First-principles data

- trinickel boride/AlGaN2(10-10) metal-semiconductor junction: r2SCAN with HSE06 band edges (remark: this method failed its lab check) electron injection barrier 2.08 eV, hole injection barrier 2.10 eV